{"formula": "ordered In0.5Ga0.5N", "sg": "P4/mmm", "case": "at p = 20 GPa", "xc": "DFT-PBEsol", "remark": "doubtful", "density of states N(E) averaged over approximately E_F ± 0.2 eV [states/eV per atom]": 0.071}
{"formula": "Co3PdSi4", "sg": "R3", "case": "-2% biaxial strain in the (10-10) plane", "xc": "DFT-PBEsol", "density of states N(E) averaged over approximately E_F ± 0.2 eV [states/eV per atom]": 0.409, "strain energy E_s [meV/atom]": 11.08, "mean biaxial stress (tension positive) [GPa]": -7.892}
{"formula": "W4Nb3", "sg": "C2/m", "xc": "DFT-PBEsol", "density of states N(E) averaged over approximately E_F ± 0.2 eV [states/eV per atom]": 0.492}
{"formula": "CaCu5-type YNi5", "xc": "DFT (LDA)", "density of states N(E) averaged over approximately E_F ± 0.2 eV [states/eV per atom]": 1.219, "largest on-site spin moment [Bohr magnetons]": 0.000, "near-E_F spin polarization [%]": -20.27}
{"formula": "MnNbGa2", "sg": "P21", "case": "cell parameters taken from MnNbSi2", "xc": "DFT-PBEsol", "density of states N(E) averaged over approximately E_F ± 0.2 eV [states/eV per atom]": 0.723, "near-E_F spin polarization [%]": 7.31, "largest on-site spin moment [Bohr magnetons]": 1.589}
{"formula": "Ni3Sn2Bi2", "sg": "Cm", "case": "at p = 9 GPa", "xc": "DFT-PBEsol", "density of states N(E) averaged over approximately E_F ± 0.2 eV [states/eV per atom]": 0.396}
{"formula": "Fe2PtNi", "sg": "Pmmm", "xc": "DFT (LDA)", "density of states N(E) averaged over approximately E_F ± 0.2 eV [states/eV per atom]": 0.662, "average electron speed at the Fermi level [10⁵ m/s]": 3.931, "near-E_F spin polarization [%]": -39.51, "largest on-site spin moment [Bohr magnetons]": 2.618}
{"formula": "hexagonal close-packed Y", "case": "ε_biax = +2.4% in the (0001) plane", "xc": "DFT-PBEsol", "density of states N(E) averaged over approximately E_F ± 0.2 eV [states/eV per atom]": 1.863, "average electron speed at the Fermi level [10⁵ m/s]": 2.804, "strain energy E_s [meV/atom]": 9.041, "mean biaxial stress (tension positive) [GPa]": 2.007}
{"formula": "W2O5", "sg": "Cmmm", "xc": "DFT (LDA)", "density of states N(E) averaged over approximately E_F ± 0.2 eV [states/eV per atom]": 0.260}
{"formula": "ZrCrN2", "sg": "P4/mmm", "xc": "DFT-r2SCAN", "density of states N(E) averaged over approximately E_F ± 0.2 eV [states/eV per atom]": 0.322, "average electron speed at the Fermi level [10⁵ m/s]": 6.010, "near-E_F spin polarization [%]": 39.42, "largest on-site spin moment [Bohr magnetons]": 2.752}
{"formula": "Ge3C", "sg": "C2/m", "case": "-2% biaxial strain in the (010) plane", "xc": "r2SCAN+rVV10", "density of states N(E) averaged over approximately E_F ± 0.2 eV [states/eV per atom]": 0.051}
{"formula": "PtCd2Zn", "sg": "P4/mmm", "case": "+2% [001] uniaxial strain, lateral dimensions fixed", "xc": "DFT-PBEsol", "density of states N(E) averaged over approximately E_F ± 0.2 eV [states/eV per atom]": 0.349, "average electron speed at the Fermi level [10⁵ m/s]": 9.623}
{"formula": "MoReSe4", "case": "sheet, cell parameters taken from MoReS4", "xc": "DFT-r2SCAN", "density of states N(E) averaged over approximately E_F ± 0.2 eV [states/eV per atom]": 0.368}
{"formula": "PdNiSi", "sg": "P3m1", "xc": "AM05+SOC", "density of states N(E) averaged over approximately E_F ± 0.2 eV [states/eV per atom]": 0.494}
{"formula": "ordered Hf0.5Zr0.5N", "sg": "P4/mmm", "xc": "PW91", "density of states N(E) averaged over approximately E_F ± 0.2 eV [states/eV per atom]": 0.321, "average electron speed at the Fermi level [10⁵ m/s]": 9.784}
{"formula": "WCrGe2Si2", "sg": "Amm2", "case": "ε_biax = -1% in the (100) plane", "xc": "DFT-r2SCAN", "remark": "doubtful", "density of states N(E) averaged over approximately E_F ± 0.2 eV [states/eV per atom]": 0.096}